First-principles data

CuGd₃O₆ [P1̄], temperature: 300 / HSE06 / four-phonon scattering rate normalized to the total rate for heat-carrying phonons at room temperature (BTE at the HSE06 level): 13.0 % / thermal-conductivity-weighted median phonon mean free path at room temperature from HSE06 BTE calculations: 27.7 nm
ordered ZnTe₀.₁₂₅Se₀.₈₇₅ [F4̄3m] / phonons at Γ and the response to a field (r2SCAN) / static permittivity entered in the AMSET transport calculation: 9.7 / effective POP energy: 30 meV